Calculated properties

Within harmonic transition-state theory on r2SCAN+rVV10//rev-vdW-DF2, the reaction Ir(C2H4)2(Cp)* → Ir(C2H4)(Cp)* + C2H4* on Ir(211) (remark: the same calculation in rev-vdW-DF2 missed its lab check on barriers; it probably has a faster way to split) is found to have a log10 of the rate constant of the forward reaction in s⁻¹ at 200 °C of 8.9, a log10 of the rate constant of the forward reaction in s⁻¹ at 300 °C of 9.9, a log10 of the rate constant of the forward reaction in s⁻¹ at 400 °C of 10.5, a lg(k_rev/s⁻¹) at 300 °C, site-normalised, unit coverages of -7.3 and a log10 of the reaction probability per gas-surface collision at 300 °C of 0.0.
Within harmonic transition-state theory on RPBE//rev-vdW-DF2, the reaction Ru(C6H6)(chd)* → Ru(cyclo[CCHCHCHCHCH])(chd)* + H* on Ru(10-15) (chd: 1,3-cyclohexadiene) is found to have a log10 of the rate constant of the forward reaction in s⁻¹ at 200 °C of 11.2, a log10 of the rate constant of the forward reaction in s⁻¹ at 300 °C of 11.6, a log10 of the rate constant of the forward reaction in s⁻¹ at 400 °C of 11.8, a lg(k_rev/s⁻¹) at 300 °C, site-normalised, unit coverages of -6.0 and a log10 of the reaction probability per gas-surface collision at 300 °C of 0.0.
CH2CCH2(ads) → CH2CCH(ads) + H(ads) on the Mo(111) surface was studied in harmonic transition-state theory on r2SCAN+rVV10//rev-vdW-DF2 (remark: the same calculation in rev-vdW-DF2 missed its lab check on barriers), where its log10 of the rate constant of the forward reaction in s⁻¹ at 200 °C equals 11.8, its log10 of the rate constant of the forward reaction in s⁻¹ at 300 °C equals 12.0, its log10 of the rate constant of the forward reaction in s⁻¹ at 400 °C equals 12.1, its lg(k_rev/s⁻¹) at 300 °C, site-normalised, unit coverages equals 3.0 and its log10 of the reaction probability per gas-surface collision at 300 °C equals 0.0.
Within harmonic transition-state theory on r2SCAN+rVV10//rev-vdW-DF2, the reaction Al(C2H5)(dmap)* → Al(dmap)* + C2H5* on Al-terminated θ-CuAl2(001) (dmap: 1-dimethylamino-2-propoxide) (remark: the same calculation in rev-vdW-DF2 missed its lab check on barriers) is found to have a log10 of the rate constant of the forward reaction in s⁻¹ at 200 °C of 7.2, a log10 of the rate constant of the forward reaction in s⁻¹ at 300 °C of 8.0, a log10 of the rate constant of the forward reaction in s⁻¹ at 400 °C of 8.7 and a lg(k_rev/s⁻¹) at 300 °C, site-normalised, unit coverages of 9.5.
SiI3OH* → SiI2OH* + I* on the Si-terminated tetragonal MoSi2(112) surface was studied in harmonic transition-state theory on optB88-vdW//rev-vdW-DF2 (remark: the same calculation in rev-vdW-DF2 missed its lab check on barriers), where its log10 of the rate constant of the forward reaction in s⁻¹ at 200 °C equals 10.2, its log10 of the rate constant of the forward reaction in s⁻¹ at 300 °C equals 10.7, its log10 of the rate constant of the forward reaction in s⁻¹ at 400 °C equals 11.1, its lg(k_rev/s⁻¹) at 300 °C, site-normalised, unit coverages equals -2.5 and its log10 of the reaction probability per gas-surface collision at 300 °C equals -0.2.
the reaction NH3* + F* → NH2* + HF* on Si-terminated C54-TiSi2(111) was studied in harmonic transition-state theory on rev-vdW-DF2 (remark: this method missed its lab check on barriers), where its log10(kf/s⁻¹) at 200 °C, per site at unit coverages equals 3.3, its log10(kf/s⁻¹) at 300 °C, per site at unit coverages equals 4.9, its log10(kf/s⁻¹) at 400 °C, per site at unit coverages equals 6.0 and its lg(k_rev/s⁻¹) at 300 °C, site-normalised, unit coverages equals 10.6.
NiI2* → NiI* + I* on Ni/Si-terminated NiSi(111) was studied in harmonic transition-state theory on optB88-vdW//rev-vdW-DF2 (remark: the same calculation in rev-vdW-DF2 missed its lab check on barriers), where its log10 of the rate constant of the forward reaction in s⁻¹ at 200 °C equals 11.7, its log10 of the rate constant of the forward reaction in s⁻¹ at 300 °C equals 11.8, its log10 of the rate constant of the forward reaction in s⁻¹ at 400 °C equals 11.9 and its lg(k_rev/s⁻¹) at 300 °C, site-normalised, unit coverages equals 7.1.
the reaction SiIN(CH3)2* → N(CH3)2* + SiI* on Si-terminated TiSi(210) (axes b < c < a) was studied in harmonic transition-state theory on r2SCAN+rVV10//rev-vdW-DF2 (remark: the same calculation in rev-vdW-DF2 missed its lab check on barriers), where its log10 of the rate constant of the forward reaction in s⁻¹ at 200 °C equals 2.9, its log10 of the rate constant of the forward reaction in s⁻¹ at 300 °C equals 4.8, its log10 of the rate constant of the forward reaction in s⁻¹ at 400 °C equals 6.1 and its lg(k_rev/s⁻¹) at 300 °C, site-normalised, unit coverages equals 9.8.
the formation of Al(CH3CH(CH2)CH3)3* and F* from Al(CH3CH(CH2)CH3)3F* on the Al3Ta(110) slab terminated by Al atoms was studied in harmonic transition-state theory on RPBE//rev-vdW-DF2, where its log10 of the rate constant of the forward reaction in s⁻¹ at 200 °C equals 3.9, its log10 of the rate constant of the forward reaction in s⁻¹ at 300 °C equals 5.6, its log10 of the rate constant of the forward reaction in s⁻¹ at 400 °C equals 6.8 and its lg(k_rev/s⁻¹) at 300 °C, site-normalised, unit coverages equals 11.7.
Within harmonic transition-state theory on optB88-vdW//rev-vdW-DF2, the dissociation of SiCl2N(C(CH3)(NCH(CH3)2))(CH(CH3)2)* into SiClN(C(CH3)(NCH(CH3)2))(CH(CH3)2)* and Cl* on Co/Si-terminated CoSi2(110) (remark: the same calculation in rev-vdW-DF2 missed its lab check on barriers; the saddle has no imaginary mode on a rigid slab) is found to have a log10 of the rate constant of the forward reaction in s⁻¹ at 200 °C of 10.0, a log10 of the rate constant of the forward reaction in s⁻¹ at 300 °C of 10.6, a log10 of the rate constant of the forward reaction in s⁻¹ at 400 °C of 11.0 and a lg(k_rev/s⁻¹) at 300 °C, site-normalised, unit coverages of 7.8.
the reaction MeCpH* → (MeCp)* + H* on Rh(111) (MeCpH: 1-methylcyclopentadiene) was studied in harmonic transition-state theory on rev-vdW-DF2 (remark: this method missed its lab check on barriers), where its log10 of the rate constant of the forward reaction in s⁻¹ at 200 °C equals 10.7, its log10 of the rate constant of the forward reaction in s⁻¹ at 300 °C equals 11.1, its log10 of the rate constant of the forward reaction in s⁻¹ at 400 °C equals 11.5, its lg(k_rev/s⁻¹) at 300 °C, site-normalised, unit coverages equals 5.2 and its log10 of the reaction probability per gas-surface collision at 300 °C equals 0.0.
the reaction Ru(EtCp)2* + H* → Ru(EtCp)* + EtCpH* on Ru/Si-terminated CsCl-type RuSi(110) (EtCpH: 1-ethylcyclopentadiene) was studied in harmonic transition-state theory on r2SCAN+rVV10//rev-vdW-DF2 (remark: the same calculation in rev-vdW-DF2 missed its lab check on barriers; the path may rise further; only an estimate, as no saddle converged), where its log10(kf/s⁻¹) at 200 °C, per site at unit coverages equals 6.1, its log10(kf/s⁻¹) at 300 °C, per site at unit coverages equals 7.2, its log10(kf/s⁻¹) at 400 °C, per site at unit coverages equals 7.9 and its lg(k_rev/s⁻¹) at 300 °C, site-normalised, unit coverages equals -0.7.
Within harmonic transition-state theory on rev-vdW-DF2, Al(C2H5)3* → Al(C2H5)2* + C2H5* on the Al-terminated γ-TiAl (110) surface (remark: this method missed its lab check on barriers; it probably has a faster way to split; a reactant or product has no intact minimum) is found to have a log10 of the rate constant of the forward reaction in s⁻¹ at 200 °C of 12.5, a log10 of the rate constant of the forward reaction in s⁻¹ at 300 °C of 12.6, a log10 of the rate constant of the forward reaction in s⁻¹ at 400 °C of 12.6 and a log10 of the reaction probability per gas-surface collision at 300 °C of 0.0.
the surface reaction Al(C2H5)2(acac)(ads) → Al(C2H5)2(ads) + acac(ads) on Al/Rh-terminated RhAl(110) (acac: acetylacetonate) was studied in harmonic transition-state theory on optB88-vdW//rev-vdW-DF2 (remark: the same calculation in rev-vdW-DF2 missed its lab check on barriers; only an estimate, as no saddle converged), where its log10 of the rate constant of the forward reaction in s⁻¹ at 200 °C equals 2.2, its log10 of the rate constant of the forward reaction in s⁻¹ at 300 °C equals 4.3, its log10 of the rate constant of the forward reaction in s⁻¹ at 400 °C equals 5.9, its lg(k_rev/s⁻¹) at 300 °C, site-normalised, unit coverages equals 10.6 and its log10 of the reaction probability per gas-surface collision at 300 °C equals -2.0.
the reaction CH3CHC* → CH3CC* + H* on Al/Co-terminated CoAl(110) was studied in harmonic transition-state theory on RPBE//rev-vdW-DF2, where its log10 of the rate constant of the forward reaction in s⁻¹ at 200 °C equals 6.5, its log10 of the rate constant of the forward reaction in s⁻¹ at 300 °C equals 7.8, its log10 of the rate constant of the forward reaction in s⁻¹ at 400 °C equals 8.7 and its lg(k_rev/s⁻¹) at 300 °C, site-normalised, unit coverages equals 5.1.
Within harmonic transition-state theory on rev-vdW-DF2, the reaction Ta(NH2)Cl4* → Ta(NH)Cl4* + H* on N-terminated ε-TaN(10-11) (remark: this method missed its lab check on barriers; a bond is so stretched that an adsorbate may be little more than its pieces; a lower path, on which other bonds change too, may exist; the barrier may be far too high, as the path may not begin at the reactant's lowest pose) is found to have a log10 of the rate constant of the forward reaction in s⁻¹ at 200 °C of -0.3, a log10 of the rate constant of the forward reaction in s⁻¹ at 300 °C of 2.2, a log10 of the rate constant of the forward reaction in s⁻¹ at 400 °C of 3.9 and a lg(k_rev/s⁻¹) at 300 °C, site-normalised, unit coverages of -9.0.
Within harmonic transition-state theory on r2SCAN+rVV10//rev-vdW-DF2, the reaction Ti(HCl)NCl* → TiNCl* + HCl* on N/Ti-terminated TiN(100) (remark: the same calculation in rev-vdW-DF2 missed its lab check on barriers; freeing the products takes more than this barrier; a reactant or product has no intact minimum) is found to have a log10 of the rate constant of the forward reaction in s⁻¹ at 200 °C of 12.4, a log10 of the rate constant of the forward reaction in s⁻¹ at 300 °C of 12.4 and a log10 of the rate constant of the forward reaction in s⁻¹ at 400 °C of 12.4.
Within harmonic transition-state theory on optB88-vdW//rev-vdW-DF2, the reaction W(CH3)Cl5* + H* → WCl5* + CH4* on W(110) (remark: the same calculation in rev-vdW-DF2 missed its lab check on barriers; the path may rise further; the barrier may be far too high, as the path may not begin at the reactant's lowest pose; only an estimate, as no saddle converged) is found to have a log10(kf/s⁻¹) at 200 °C, per site at unit coverages of 10.1, a log10(kf/s⁻¹) at 300 °C, per site at unit coverages of 10.7, a log10(kf/s⁻¹) at 400 °C, per site at unit coverages of 11.1 and a lg(k_rev/s⁻¹) at 300 °C, site-normalised, unit coverages of -12.8.
Within harmonic transition-state theory on r2SCAN+rVV10//rev-vdW-DF2, *SiH2F → *SiH2 + *F on NbSi2(10-12) (Si-terminated) (remark: the same calculation in rev-vdW-DF2 missed its lab check on barriers; the surface itself rearranges) is found to have a log10 of the rate constant of the forward reaction in s⁻¹ at 200 °C of 8.2, a log10 of the rate constant of the forward reaction in s⁻¹ at 300 °C of 8.9, a log10 of the rate constant of the forward reaction in s⁻¹ at 400 °C of 9.4 and a lg(k_rev/s⁻¹) at 300 °C, site-normalised, unit coverages of 7.5.
*AlHCl2 → *AlHCl + *Cl on Al3Ti(110) (Al-terminated) was studied in harmonic transition-state theory on r2SCAN+rVV10//rev-vdW-DF2 (remark: the same calculation in rev-vdW-DF2 missed its lab check on barriers), where its log10 of the rate constant of the forward reaction in s⁻¹ at 200 °C equals 9.0, its log10 of the rate constant of the forward reaction in s⁻¹ at 300 °C equals 9.7, its log10 of the rate constant of the forward reaction in s⁻¹ at 400 °C equals 10.2, its lg(k_rev/s⁻¹) at 300 °C, site-normalised, unit coverages equals 12.0 and its log10 of the reaction probability per gas-surface collision at 300 °C equals 0.0.
Within harmonic transition-state theory on r2SCAN+rVV10//rev-vdW-DF2, Cl ligand loss on Al/Ir-terminated IrAl(110) (Al(N(CH3)2)Cl2* → Al(N(CH3)2)Cl* + Cl*) (remark: the same calculation in rev-vdW-DF2 missed its lab check on barriers) is found to have a log10 of the rate constant of the forward reaction in s⁻¹ at 200 °C of 9.5, a log10 of the rate constant of the forward reaction in s⁻¹ at 300 °C of 10.1, a log10 of the rate constant of the forward reaction in s⁻¹ at 400 °C of 10.6, a lg(k_rev/s⁻¹) at 300 °C, site-normalised, unit coverages of 9.4 and a log10 of the reaction probability per gas-surface collision at 300 °C of 0.0.
*CH3CO → *CH3C + *O on RuAl(100) (Al-terminated) was studied in harmonic transition-state theory on r2SCAN+rVV10//rev-vdW-DF2 (remark: the same calculation in rev-vdW-DF2 missed its lab check on barriers), where its log10 of the rate constant of the forward reaction in s⁻¹ at 200 °C equals 4.4, its log10 of the rate constant of the forward reaction in s⁻¹ at 300 °C equals 5.8, its log10 of the rate constant of the forward reaction in s⁻¹ at 400 °C equals 6.7 and its lg(k_rev/s⁻¹) at 300 °C, site-normalised, unit coverages equals 8.5.
Within harmonic transition-state theory on r2SCAN+rVV10//rev-vdW-DF2, the reaction AlH3(N(CH3)3)* → AlH3* + N(CH3)3* on Al/Ni-terminated NiAl(110) precovered with 1.2 acac per nm² (1.64 nm² cell, acac: acetylacetonate) (remark: the same calculation in rev-vdW-DF2 missed its lab check on clean surfaces' barriers; only an estimate, as no saddle converged; may be too fast, as any rise to the separated fragments isn't counted) is found to have a log10 of the rate constant of the forward reaction in s⁻¹ at 200 °C of 5.7, a log10 of the rate constant of the forward reaction in s⁻¹ at 300 °C of 7.1, a log10 of the rate constant of the forward reaction in s⁻¹ at 400 °C of 8.1 and a log10 of the reactive sticking coefficient at 300 °C, neglecting site blocking by the layer of 0.0.
Within harmonic transition-state theory on r2SCAN+rVV10//rev-vdW-DF2, the NH(a) → H(a) + N(a) dissociation step on the Si-terminated Mo3Si(110) facet (remark: the same calculation in rev-vdW-DF2 missed its lab check on barriers) is found to have a log10 of the rate constant of the forward reaction in s⁻¹ at 200 °C of -1.2, a log10 of the rate constant of the forward reaction in s⁻¹ at 300 °C of 1.4, a log10 of the rate constant of the forward reaction in s⁻¹ at 400 °C of 3.2 and a lg(k_rev/s⁻¹) at 300 °C, site-normalised, unit coverages of 7.6.